Computed values

1. CoIr3Sb4P4 (P1): HSE06 ΔH_mix relative to IrSbP (P21/c) and CoSbP (P21/c) 16.13 meV per atom